Simulation summary

SCAN gives ordered Hf<sub>0.5</sub>Zr<sub>0.5</sub>Si<sub>0.5</sub>Ge<sub>0.5</sub>O<sub>4</sub> (space group I-4m2) an alloy formation enthalpy from the I-4m2 parent compounds HfZrSi<sub>2</sub>O<sub>8</sub> and HfZrGe<sub>2</sub>O<sub>8</sub> of 9.435 meV/atom.